DFT results

compound, space group, system, method, independent-particle refractive index n(λ → ∞) from the HSE06 band structure, "static birefringence Δn (HSE06, IPA)", experimental value
zinc selenide (ZnSe), P-3m1, wavelength: 589, "HSE06 with independent particles, at long wavelengths", 2.04, 0.086, ZnSe (F-43m): refractive index = 2.4 (infrared)